Computed values

cubic double perovskite lead cobalt tungstate
functional: r²SCAN
density of states within about 0.2 eV of the Fermi level: 0.472 states/eV per atom
spin polarisation near the Fermi level: -100 %
largest spin moment on one atom: 2.714 μB

monoclinic Ag$_5$Cu$_3$ (P2/m)
functional: r2SCAN+rVV10
density of states within about 0.2 eV of the Fermi level: 0.296 states/eV per atom

tetragonal TiSi (P4/mmm), lattice parameters set to TiAl values
functional: rev-vdW-DF2
remark: doubtful
density of states within about 0.2 eV of the Fermi level: 0.625 states/eV per atom

monoclinic Ru$_2$CuAl$_6$ (C2/m), +2.4% uniaxial deformation along [100], cell otherwise fixed
functional: r²SCAN
density of states within about 0.2 eV of the Fermi level: 0.197 states/eV per atom
energy relative to the unstrained cell: 6.839 meV/atom
uniaxial stress, positive in tension: 6.488 GPa